Simulation summary

Compound, Space group, Method, Remark, Result
LiAu4, I4/m, PBEsol, -, magnetic moment 0.00 μB/atom
samarium indium sulfide SmInS₃, Pnma, HSE06+D3, 4f levels left out, calculated band-gap energy 2.74 eV
titanium niobium molybdenum carbide Ti₂Nb₃MoC₆, C2/m, anisotropic Eliashberg theory in r²SCAN, -, r2SCAN superconducting critical temperature from the anisotropic Eliashberg equations 15.6 K
marcasite-type RuSb₂, -, r²SCAN, -, K0 126 GPa